First-principles data

1. bare Ta(110), surface Ta atom (bonded to 10 Ta, and to O of the adsorbate; level with the adsorbate-free surface's top heavy atom; one of 3 alike) beside the adsorbed product of the step Ru(dmbd)(CO)3 → Ru(dmbd)(CO)2* + CO* (dmbd = 2,3-dimethylbutadiene), coverage 0.81 per nm²: r2SCAN on r2SCAN+rVV10 geometries (remark: the product may have lower forms) ground-state Bader charge of Ta 0.17 e, Bader charge of Ta with the core hole (hole charge included) -0.52 e
2. zinc blende Al0.75Sc0.25N with Y on 12.5% of the cation sites, stress-free, one quasi-random Al30Sc12Y6N48 cell: r2SCAN+rVV10 ECN(Al) 4.0, average length of bonds to Al 1.919 angstrom, ECN(Sc) 4.0, average length of bonds to Sc 2.079 angstrom, ECN(Y) 4.0, average length of bonds to Y 2.214 angstrom
3. SiH4 adsorbed on bare NiAl(110), coverage 1.08 per nm², intact: r2SCAN+rVV10 (remark: this method missed its lab check; partly dissociated, with a bond stretched by over 18%) electronic adsorption energy ΔE_ads, exothermic negative -1.18 eV
4. bixbyite O₃Sc₂, Ge incorporated on the Sc sublattice, substitutional site 8a, coordination number 6 with O ligands, mean bond length at the site 2.12 Å: r²SCAN shortest Ge–O separation, defect charge +1 1.94 angstrom, off-center distance of the Ge dopant, charge state +1 0.00 angstrom